* reaction [SiO(OH)3]⁻ + C6H8O7 ⇌ [Si(C6H6O7)(OH)3]⁻ + H2O in aqueous solution, ligand, in any protonation state: citrate: PBE0-D3(BJ)/SMD//B3LYP-D4 with no outer waters (remark: not checked against measurements, and ωB97M-V/SMD's mean absolute error on binding constants is 8.1 log units) log K_eq at 25 °C 11.3
* hydroxylated α-Al2O3(0001) slab carrying 15.3 bridging OH groups per square nanometer of surface, Zr atom (bonded to 4 Cl, and to 3 O of the surface) of intact adsorbed ZrCl4, areal coverage of 0.73 per square nanometer: PBEsol ΔSCF on r2SCAN+rVV10 geometries (remark: not checked against measurements; less sure for a transition metal in a compound) Zr 3d5/2 binding energy shift relative to Zr bonded to 4 Cl in gas-phase ZrCl4 -2.90 eV
* AlH(CH3)Br on Al-terminated gamma-TiAl(110): optB88-vdW//rev-vdW-DF2 (remark: the same calculation in rev-vdW-DF2 missed its lab check; some starts fell apart, so it may be short-lived) adsorption energy E_ads (negative = bound) -1.81 eV, ΔE_f [Al(s), HBr(g), CH4(g), H2(g) reference] -2.03 eV
* amorphous SiO2 surface at a coverage of 4.1 OH per nm², C atom (in C6H16HfN2; bonded to 2 H, N and C; one of 2 alike) of the adsorbed product of the step O-H* + O-Hf(NEtMe)3* → (O)2Hf(NEtMe)2* + HNEtMe (earlier: Hf(NEtMe)4 binds at O-H and loses NEtMe as HNEtMe), areal coverage of 0.69 per square nanometer: PBEsol ΔSCF on r2SCAN+rVV10 geometries (remark: not checked against measurements; one small patch, and a learned potential made the glass; the surface is metastable, as it has a lower form; the product may have lower forms) C 1s binding energy shift relative to C bonded to 2 H, N and C in gas-phase Hf(NEtMe)4 0.17 eV
* step c-[C(CH2CH3)(SiCl)CHCHCHCH](ad) → c-[C(CH2CH3)(Si)CHCHCHCH](ad) + Cl(ad) on the Si-terminated (011) facet of IrSi (b < a < c): optB88-vdW//rev-vdW-DF2 (remark: the same calculation in rev-vdW-DF2 missed its lab check; the saddle has no imaginary mode on a rigid slab) forward barrier E_a,fwd, referenced to the adsorbed reactant 0.20 eV
* Si(100)-(2×1), with one Cl on each dimer atom, etch step (*Si)SiCl3 + *Si-Cl → *Si-*Si + SiCl4(g) (SiCl4 leaving, with a neighbour's Cl; once the site has reacted with 2 Cl2), 1.18 nm² cell: RPBE//r2SCAN+rVV10 (remark: r2SCAN+rVV10 missed its lab check on barriers; includes the strain of a crowded layer) ΔE‡ -0.20 eV, energy barrier of the back reaction from the adsorbed products 2.16 eV, highest overall barrier between any state and a later state, with the desorption step counted 0.11 eV
* Si32P4O74 model of phosphosilicate glass with one phosphorus atom per eight silicon atoms, reaction Si-O + HCl → Si-Cl + H-O of one molecule with one Si-O bond, one bond chosen for product stability, 1.63 Å long, coordination 4 O at the attacked Si and 2 Si at the leaving O, angle at that O 137°: r2SCAN on r2SCAN+rVV10 geometries (remark: the same calculation in r2SCAN+rVV10 missed its lab check on reaction energies; the glass is a bond-switching model) energy change on reaction, starting from the free gas and the gas-free glass (negative when favoured) -0.02 eV
* amorphous 2:1:1 indium-gallium-zinc oxide, O atom (bonded to 4 In at 2.11 to 2.27 Å), sample 2, generated by quenching, no defect introduced: r2SCAN (remark: such values missed their lab check; a learned potential made the glass) oxygen-17 quadrupolar coupling C_Q -2.46 MHz, electric-field-gradient (EFG) asymmetry η 0.12
* bare Cu(111), Cl atom (bonded to 3 Cu of the surface) of the adsorbed product of the step SiH2Cl2 → SiH2Cl* + Cl*, coverage 1.14 per nm²: r2SCAN+rVV10 (remark: the product may have lower forms) d_min(Cl_ads–Cu_surf) 2.36 Å, longest Cl–Cu(surf) bond length 2.37 Å, height above the topmost non-hydrogen atom of the adsorbate-free surface 1.9 Å
* amorphous indium gallium oxide with an atomic In:Ga ratio of 1:1, O atom (bonded to 2 In and 1 Ga; to 4 In without the defect; 1.97 Å from the defect) at an O vacancy (charge +2; the missing O was bonded to 1 In and 2 Ga; nearest metals Ga at 1.8 Å, In at 2.3 Å, Ga at 2.7 Å, Ga at 2.8 Å and In at 3.2 Å): r2SCAN (remark: such values missed their lab check; a learned potential made the glass; includes a lasting rearrangement of the glass) oxygen-17 quadrupolar coupling C_Q 3.41 MHz, electric-field-gradient (EFG) asymmetry η 0.81
* β-ZrF4(100) plus one ZrF4 formula unit, ligand transfer F* + Hhfac → hfac* + HF, which hands hfac to the added Zr atom (originally bonded to 6 F), 1.54 nm² slab cell: ωB97M-V//r2SCAN+rVV10 (remark: r2SCAN+rVV10 missed its lab check on barriers; a lower path may exist; the saddle may be that of another motion) activation energy from the adsorbed state 0.95 eV, transition-state energy vs. reactants at infinite separation -0.17 eV, energy barrier of the back reaction from the adsorbed products 0.04 eV
* freestanding 1T-PtSe2 monolayer with one Al adatom: HSE06 (remark: the same atoms are lower as another defect; such sites, shapes and spins missed their lab check) Al height above the top atomic layer in charge state +1 1.82 Å, Q_B(Al) at q = +1 0.88 e, net spin polarization N_↑ − N_↓ in the 0 charge state 1 μB, d(Al–Se) to the nearest neighbour at q = 0 2.31 Å, Al height above the top atomic layer in charge state 0 0.19 Å, Q_B(Al) at q = 0 2.17 e